Calculated properties

Sr<sub>2</sub>TiSnO<sub>6</sub> in I4/m (+2.4% biaxial strain in the (001) plane) was studied in HSE, where its theoretical lowest direct bandgap equals 4.294 eV.
Within RPBE, alpha-Ge<sub>3</sub>N<sub>4</sub> is found to have a theoretical lowest direct bandgap of 2.407 eV.